| Formula | Symmetry | Functional | Heat of formation [eV atom⁻¹] |
|---|---|---|---|
| Ti2NbMoAl4 | Pmmm | PBEsol | -0.33 |